{"compound": "monoclinic Ge2PtSe5S", "space_group": "Cm, No. 8", "method": "DFT-LDA", "computed band gap [eV]": 0.26}
{"compound": "cubic NbRhPb", "space_group": "F-43m, No. 216", "method": "DFT-LDA", "computed band gap [eV]": 0.76}